Q: What does r2SCAN give for monoclinic Ag2AuGaF6 (space group C2/m)?
A: The cell volume per atom is 14.0 Å³ per atom.

Task: estimate the PBEsol result for FeSi-type OsSi.
Answer: strong optical absorption onset E_onset at 10 μm⁻¹ 0.938 eV, optical reflectivity at a wavelength of 589 nm 46.83 %, refractive index n (λ = 589 nm) 4.473 and imaginary part of the refractive index at 193 nm 2.475